{"formula": "wurtzite InP(11-20) surface", "case": "4.2 Å thick film", "xc": "DFT-PBE", "mean nearest-neighbor separation [Å]": 2.506, "separation of the film's two opposite outermost atomic planes [Å]": 2.532, "shortest nearest-neighbor distance [Å]": 2.506}